| crystal | space group | functional | result |
|---|---|---|---|
| Th₂Se₃ | Pnma, orthorhombic | r2SCAN+rVV10 | mean Bader basin volume (Th) 23.4 Å³; mean Bader basin volume (Se) 28.0 Å³ |
| IrPd₂In₄ | I4/mmm, tetragonal | r²SCAN | mean Bader basin volume (Ir) 22.3 Å³; mean Bader basin volume (Pd) 19.4 Å³; mean Bader basin volume (In) 18.3 Å³ |
| Rb2LiPbF6 | R-3m | r²SCAN | mean Bader basin volume (Rb) 26.2 Å³; mean Bader basin volume (Li) 3.2 Å³; mean Bader basin volume (Pb) 17.4 Å³; mean Bader basin volume (F) 17.1 Å³ |
| perovskite RbMnF₃ | - | r2SCAN+U | mean Bader basin volume (Rb) 23.2 Å³; mean Bader basin volume (Mn) 9.7 Å³; mean Bader basin volume (F) 14.5 Å³ |
| Y4Sb3Te | Pmmm | r2SCAN+rVV10 | mean Bader basin volume (Y) 16.9 Å³; mean Bader basin volume (Sb) 42.2 Å³; mean Bader basin volume (Te) 41.0 Å³ |
| MgHf2 | I4/mmm | r²SCAN | mean Bader basin volume (Mg) 9.6 Å³; mean Bader basin volume (Hf) 28.7 Å³ |
| Lu5Pd2In4 | Pbam | r²SCAN | mean Bader basin volume (Lu) 16.5 Å³; mean Bader basin volume (Pd) 25.0 Å³; mean Bader basin volume (In) 29.7 Å³ |
| Eu₂CoAl₄Ge₂ | I4/mmm, tetragonal | r²SCAN | mean Bader basin volume (Eu) 21.0 Å³; mean Bader basin volume (Co) 31.1 Å³; mean Bader basin volume (Al) 9.6 Å³; mean Bader basin volume (Ge) 31.9 Å³ |
| Li2SrYF8 | I-4 | r²SCAN | mean Bader basin volume (Li) 3.0 Å³; mean Bader basin volume (Sr) 15.8 Å³; mean Bader basin volume (Y) 11.6 Å³; mean Bader basin volume (F) 15.2 Å³ |
| Y₂ZnMnO₆ | P2₁/c, monoclinic | r2SCAN+U | mean Bader basin volume (Y) 11.9 Å³; mean Bader basin volume (Zn) 8.2 Å³; mean Bader basin volume (Mn) 6.5 Å³; mean Bader basin volume (O) 11.9 Å³ |
| CuZnSb2 | P-3m1 | r²SCAN | mean Bader basin volume (Cu) 14.0 Å³; mean Bader basin volume (Zn) 14.8 Å³; mean Bader basin volume (Sb) 27.1 Å³ |
| V₂Ru₃In | P4/mmm, tetragonal | r²SCAN | mean Bader basin volume (V) 9.1 Å³; mean Bader basin volume (Ru) 17.5 Å³; mean Bader basin volume (In) 16.1 Å³ |
| C10H10CoI | Cmcm | r2SCAN+rVV10 | mean Bader basin volume (Co) 9.9 Å³; mean Bader basin volume (C) 10.8 Å³; mean Bader basin volume (H) 6.3 Å³; mean Bader basin volume (I) 55.5 Å³ |
| V2Mn3Ge2 | R3m | r²SCAN | mean Bader basin volume (V) 12.3 Å³; mean Bader basin volume (Mn) 12.9 Å³; mean Bader basin volume (Ge) 20.2 Å³ |
| Ti2Cr4Ga3C3 | C2/c | r²SCAN | mean Bader basin volume (Ti) 9.4 Å³; mean Bader basin volume (Cr) 9.8 Å³; mean Bader basin volume (Ga) 18.0 Å³; mean Bader basin volume (C) 10.6 Å³ |
| CuGaAl₄Se₈ | P4̄2m, tetragonal | r²SCAN | mean Bader basin volume (Cu) 15.4 Å³; mean Bader basin volume (Ga) 14.6 Å³; mean Bader basin volume (Al) 6.5 Å³; mean Bader basin volume (Se) 34.7 Å³ |